First-principles data

| Compound | Space group | Functional | Remark | Formation energy from the elements [eV per atom] |
|---|---|---|---|---|
| CeCuOSe | P4/nmm | MACE-MPA-0 (machine-learned potential) | - | -2.0 |
| PbGe3Si | Imm2 | r2SCAN meta-GGA | - | 0.2 |
| GaO | I4/mmm | BEEF-vdW | - | -1.5 |
| KInSe | Cmcm | OFR2 | - | -0.6 |
| Ga5AlSb6 | R3 | DFT-LDA | doubtful: it includes the strain energy of another functional's geometry | -0.1 |
| In2CCl2 | P-3m1 | HSE06 hybrid DFT | - | -0.2 |
| HfS2 | C2/m | SCAN+rVV10 | - | -1.8 |
| Ta2Ga5Co | C222 | MACE-MPA-0 (machine-learned potential) | - | -0.1 |